| Compound | Space group | Theory | Reflectance at a wavelength of 450 nm [%] | Reflectance at a wavelength of 550 nm [%] | Reflectance at a wavelength of 633 nm [%] | Reflectance at a wavelength of 650 nm [%] |
|---|---|---|---|---|---|---|
| Lu3SnC (lutetium tin carbide) | Pm-3m | r2SCAN | 40 | 47 | 44 | 44 |
| Ba-Ca-Mg-Ni compound BaCaMg2Ni | P4/mmm | r2SCAN | 50 | 52 | 50 | 50 |
| Sc-Ru-In compound ScRuIn5 | P4/mmm | r2SCAN | 56 | 52 | 52 | 52 |
| Sr-Mg-Cu-Ga compound Sr2MgCu4Ga3 | P-4m2 | r2SCAN | 59 | 72 | 70 | 70 |